| Compound | System | Method | Remark | Result |
|---|---|---|---|---|
| gas-phase protonolysis WOF4 + CH3C(O)OH → WO(CH3C(O)O)F3 + HF | - | CCSD(T)//ωB97X-D3(BJ) | the same calculation in ωB97M-V missed its lab check on transition metals' reaction enthalpies | reaction enthalpy at 298 K -9.7 kJ/mol |
| WS2 (2H polytype, P63/mmc) containing 7.7×10²⁰ Te atoms per cm³ on 2.08% of its S lattice sites | bulk layered crystal, periodic array of neutral dopants, at the undoped r2SCAN+rVV10 lattice, no spin-orbit coupling | TASK on r2SCAN+rVV10 geometries | not checked against measurements | shift of the valence band edge on doping (aligned at the host's cores) 0.010 eV; spectral weight kept by the valence band edge 99 %; share of the valence band edge on Te 0.6 %; shift of the conduction band edge on doping (aligned at the host's cores) -0.030 eV; spectral weight kept by the conduction band edge 97 %; share of the conduction band edge on Te 1.9 % |